1. Ag₃PtSr₄ in Pmm2: DFT-r2SCAN distance between nearest silver atoms 2.85 Å, Pt–Ag nearest-neighbor distance 2.87 Å, Sr–Pt nearest-neighbor distance 3.17 Å, Sr–Ag nearest-neighbor distance 3.23 Å
2. Pd₂Si₂U in I4/mmm: DFT-r2SCAN spectral width of the indefinite-permittivity range 0.00 eV, average interband ε₂ between 800 and 2500 nm 36
3. Ra3Y4O9 in R32: DFT-HSE06 theoretical minimum direct band gap 4.40 eV, bandgap calculated with spin–orbit coupling (SOC) 4.38 eV, theoretical smallest direct gap including spin–orbit coupling (SOC) 4.40 eV
4. LaGaAl2 in Ama2: DFT-r2SCAN elastic stiffness C44 26.2 GPa, elastic stiffness C55 67.4 GPa, elastic stiffness C66 57.9 GPa